CrB-type TaB(010) on top of cubic GaN(100) / r2SCAN+rVV10 with HSE06 band edges (remark: this method failed a lab check: a barrier's change between two metals on one substrate) / Schottky barrier to the conduction band: 1.17 eV / Schottky barrier to the valence band: 1.83 eV
crystalline PtTa deposited on a-Al2O3 / r²SCAN (remark: a learned potential made the glass; this method failed its lab check) / Φm,eff: 4.278 eV
tetragonal LaOBr(001)/hexagonal Ti(0001) interface / r2SCAN+rVV10 (remark: an idealized interface; this method failed its lab check) / reciprocal of the frozen-ion interface capacitance per unit area: -3.6 m²/F / interface contribution to EOT (frozen ions): -1.3 Å
cubic PbSe(100)/tetragonal InGaP2(100) [zincblende (110)] interface / r2SCAN+rVV10 / separation work: 0.48 J/m2 / shortest distance across the interface: 2.73 Å / interface dipole Δ: -0.51 eV